Computed values

crystal  space group  system  theory  median mean free path Λ of thermal energy carriers [nm]  median speed of heat-carrying phonons [km s⁻¹]  median heat-carrier lifetime [ps]
B2SO6  Ibam  temperature: 600 K  r2SCAN  3.6  4.1  0.91
Cs2CaThTe4  P2/m  temperature: 300 K  r²SCAN+rVV10  18  1.4  12